Ru(0001), with a full layer of H in fcc hollows, Cl atom (bonded to In; one of 3 alike) of intact adsorbed InCl3, coverage 0.99 per nm² by RPBE ΔSCF on r2SCAN+rVV10 geometries (remark: its lab check passed, but had no case like this) => Cl 2p3/2 core-level binding energy relative to E$_{F}$ (calibrated against one experimental peak) 197.44 eV
α-GaN, B–Ca defect pair ($\mathrm{B_{Ga}}$–$\mathrm{Ca_{Ga}}$), charge 0, spin 1/2, about Cs symmetry, nucleus: Ga with 4 N at 1.92 to 2.02 Å, 5.25 Å from the atom with the most spin, mean of 2 alike by DD-PBE0 on HSE06 geometries => ⁶⁹Ga quadrupole coupling constant 18.1 MHz, spin density integrated over the atom's Voronoi cell 0.000 electrons
Ga-Zn-O in the amorphous phase (Ga:Zn at. ratio 5:1), O atom (bonded to 3 Ga; 3.60 Å from the defect) at an O vacancy holding one H (charge +1; as H on metal; the missing O was bonded to 2 Ga and 1 Zn; nearest metals Ga at 1.8 Å, Ga at 2.2 Å, Zn at 2.4 Å, Ga at 2.9 Å and Ga at 3.1 Å) by r2SCAN (remark: not checked against measurements; a learned potential made the glass; without the cell's charged background, about 0.2 eV higher per unit of positive charge; with the core hole its sign may differ) => ΔE$_{B}$(O 1s, initial state) with respect to the pristine-film O average -0.03 eV, defect-induced initial-state shift in the O 1s binding energy of the same atom 0.07 eV
In-Zn-O in the amorphous phase (In:Zn at. ratio 1:5), O atom (bonded to 3 Zn; to 4 Zn without the defect; 2.52 Å from the defect) at an O vacancy (charge +2; the missing O was bonded to 1 In and 2 Zn; nearest metals In at 2.1 Å, Zn at 2.3 Å, Zn at 2.4 Å, Zn at 3.1 Å and Zn at 3.1 Å) by r2SCAN (remark: not checked against measurements; a learned potential made the glass; without the cell's charged background, about 0.2 eV higher per unit of positive charge; with the core hole its sign may differ) => ΔE$_{B}$(O 1s, initial state) with respect to the pristine-film O average -0.65 eV, defect-induced initial-state shift in the O 1s binding energy of the same atom -0.33 eV
Ga-Zn-O in the amorphous phase (Ga:Zn at. ratio 1:1), Ga atom (bonded to 4 O; 2.72 Å from the defect) at interstitial H (charge -1; as H on metal; nearest metals Ga at 1.5 Å, Zn at 2.1 Å, Ga at 2.7 Å, Zn at 2.9 Å and Ga at 3.1 Å) by r2SCAN (remark: not checked against measurements; a learned potential made the glass; usually not the lowest form at this charge; includes a lasting rearrangement of the glass; without the cell's charged background, about 0.2 eV higher per unit of positive charge; with the core hole its sign may differ) => ΔE$_{B}$(Ga 1s, initial state) with respect to the pristine-film Ga average -0.15 eV, defect-induced initial-state shift in the Ga 1s binding energy of the same atom 0.04 eV
the reaction Al(acac)* → Al* + acac* on Al-terminated Ni2Al3(10-11), acac: acetylacetonate by harmonic transition-state theory on RPBE//rev-vdW-DF2 => log10 k$_{fwd}$ (s⁻¹) at 200 °C 3.8, log10 k$_{fwd}$ (s⁻¹) at 300 °C 5.4, log10 k$_{fwd}$ (s⁻¹) at 400 °C 6.5, 300 °C reverse rate constant per site at unit coverages, log10(k/s⁻¹) 1.8
Na on Ti's site in amorphous Ti47N33O20, mean over sites by RPBE on r2SCAN geometries (remark: not checked against measurements; a learned potential made the glass; sites were chosen for an easy hop of the host's atom) => binding energy of the solute–V_Ti pair at neighbouring sites (positive = bound) -0.20 eV, jump barrier into an adjacent titanium vacancy 0.24 eV, Q − Q$_{self}$ for the vacancy hop, with Ti as the self-diffusing atom (barrier difference less binding) -0.47 eV
second intermediate along the aqueous H$_{2}$O$_{2}$ oxidation pathway of the Ga-P bond in Ga(OH)$_{2}$(H$_{2}$O)-PH$_{2}$, a model cluster for GaP, no further explicit waters, etchant at 1 mol/L, multistep oxidation; at this point: with the bond whole and a new group other than water on the metal by B3LYP-D4/C-PCM => r(Ga–P_leaving) 2.426 Å